Simulation summary

DFT-LDA gives the (10-10) surface of Ba2TiNbS6 (P-3m1) (17.3 Å film) a workfunction of 3.93 eV.
r2SCAN meta-GGA gives the (010) surface of HfTiSi4 (Amm2) (7.2 Å film) a workfunction of 4.57 eV.
DFT (PBEsol) predicts that α-tungsten silicide(110) (13.6 Å thin film) has a workfunction of 4.41 eV. Measurements on WSi2 (I4/mmm) find a work function of 4.7 eV (approximate mid-value of reported values).
DFT (PBEsol) gives Pb incorporated on the Bi sublattice (Pb(Bi)) (site 2 of 2) in a sheet of ScBi2SbTe6 (1 of 4 replaced) (remark: doubtful) a workfunction of 5.05 eV.